Simulation summary

r2SCAN meta-GGA predicts that K₂LiScSb₂ in P-4m2, #115 has a net magnetic moment μ of 0.0 μB per atom.
HSE06 hybrid DFT predicts that IrSBr in Pmmn, #59 has a calculated minimum direct energy gap of 1.12 eV.
r2SCAN meta-GGA gives Mn5TiN4 in P4/mmm (remark: the magnetic order is undecided) a maximum atomic magnetic moment μ_max of 3.43 μB, a μ_0M_s of 0.00 T, an absolute spin polarisation at the Fermi level of 0.0 % and a min(E_non-FM) − E_FM of -151 meV per magnetic atom.
DFT (PBE) gives ZrOs in Pm-3m, #221 a net magnetic moment μ of 0.0 μB per atom.
r2SCAN meta-GGA predicts that MgMnIr₂ in Fm-3m, #225 has a maximum atomic magnetic moment μ_max of 3.60 μB, a μ_0M_s of 0.00 T, an absolute spin polarisation at the Fermi level of 0.0 % and a min(E_non-FM) − E_FM of -175 meV per magnetic atom.
r2SCAN+D3 gives H7P3O5Cl2 in P1 a calculated minimum direct energy gap of 5.12 eV.
HSE06 hybrid DFT predicts that AcNbO₄ in Cmc2₁, #36 has an enthalpy of formation of -3.2 eV per atom.
r2SCAN+rVV10 gives ordered K₀.₅Na₀.₅MnO₂ in P2₁/m, #11 a maximum atomic magnetic moment μ_max of 3.20 μB, a μ_0M_s of 0.00 T and a min(E_non-FM) − E_FM of -98.7 meV per magnetic atom.
r2SCAN+U predicts that Mn₂MoO₄ in C2/m, #12 has a V/N of 13 A^3/atom.
r2SCAN+U gives Fe₂Mo₃O₈ in Cm, #8 a net magnetic moment μ of 0.0 μB per atom.
r2SCAN meta-GGA gives LiCa2Ga in Fm-3m a net magnetic moment μ of 0.0 μB per atom.
r2SCAN meta-GGA gives LiPaCu₂P₂ in P-3m1, #164 a B_0 of 81 GPa.
DFT (PBE) predicts that uranium trialuminide in Pm-3m, #221 has a net magnetic moment μ of 0.0 μB per atom.
r2SCAN meta-GGA gives NaCuMnS₂ in Fdd2, #43 a maximum atomic magnetic moment μ_max of 4.02 μB, a μ_0M_s of 0.00 T and a min(E_non-FM) − E_FM of -127.3 meV per magnetic atom.
r2SCAN meta-GGA gives KBaPO4 in Pnma a net magnetic moment μ of 0.0 μB per atom.
r2SCAN meta-GGA predicts that Co2IO6 in P-31c has a V/N of 10 A^3/atom.
r2SCAN meta-GGA predicts that MnCo₂C in Cmcm, #63 has a V/N of 11 A^3/atom.
DFT (PBE) gives Cs₂Li₃GaO₄ in Ibam, #72 a V/N of 15 A^3/atom.
the RPA on formation and cohesion (on PBEsol's orbitals) predicts that BaPtIn₄ in Cmcm, #63 (remark: from fcc In) has a formation energy in the random phase approximation of -0.55 eV per atom.
HSE06 hybrid DFT predicts that phosphoryl nitride in R32, #155 has a calculated minimum direct energy gap of 7.02 eV.
HSE06+D3 predicts that CsCuSe in Cmcm has a V/N of 32 A^3/atom.
r2SCAN+U predicts that cobalt(IV) fluoride in Fdd2, #43 has a calculated minimum direct energy gap of 1.31 eV.
r2SCAN meta-GGA predicts that Li₂IrSn₂ in I4₁/amd, #141 has a V/N of 20 A^3/atom.
r2SCAN+U predicts that MgNiO₂ in Fd-3m, #227 has a ρ_calc of 5.18 g/cm^3 and an energy above the lowest-energy combination of other phases of 9 meV per atom.
HSE06 hybrid DFT predicts that RbCoF₄ in P4/mmm, #123 has a V/N of 16 A^3/atom.
r2SCAN meta-GGA predicts that Tc₅SiB₂ in I4/mcm, #140 has a net magnetic moment μ of 0.0 μB per atom.
r2SCAN+rVV10 predicts that Sr₂FeO₃Br in P4/nmm, #129 has a conduction band edge spin splitting of 0.00 eV.
r2SCAN+U gives CrOsO₄ in Pnc2, #30 an energy above the lowest-energy combination of other phases of 20 meV per atom.
r2SCAN meta-GGA gives BeF2 in I-4m2 a ρ_calc of 1.41 g/cm^3, an energy above the lowest-energy combination of other phases of 26 meV per atom and a cohesion energy of 5.33 eV per atom. Measurements on BeF2 (amorphous, glass) find a density of 1.99 g/cm³. Measurements on BeF2 (phase not stated) find a cohesive energy of 359.4 kcal/mol (experimental atomization energy per formula unit).
DFT (PBE) gives zinc telluride in R3m, #160 a calculated band gap E_g of 0.0 eV. Measurements on ZnTe (cubic, F-43m) find a band gap of 2.26 eV (300 K).
r2SCAN meta-GGA predicts that AgMnTeI in Cc, #9 has a calculated band gap E_g of 2.1 eV.
r2SCAN meta-GGA predicts that ordered K₀.₂₅Na₀.₇₅H in Pm-3m, #221 has a ρ_calc of 1.42 g/cm^3, an energy above the lowest-energy combination of other phases of 53 meV per atom and a cohesion energy of 1.91 eV per atom.